{"compound": "SrGaTaO5", "space_group": "#15", "method": "DFT-r2SCAN", "mean electron mass [electron masses]": 0.73}
{"compound": "strontium orthovanadate", "space_group": "#5", "method": "PET-OMAD-S+D3(BJ) (machine-learned potential)", "remark": "without LO-TO splitting", "top optical phonon [cm⁻¹]": 888}